Calculated properties

According to r2SCAN+rVV10 with HSE06 band edges, the P212121 BaSiO3(001)/P-31m PbSb2O6(11-20) heterojunction has a valence band offset Ev(film) − Ev(substrate) of -1.43 eV and a conduction band offset Ec(film) − Ec(substrate) of 1.81 eV.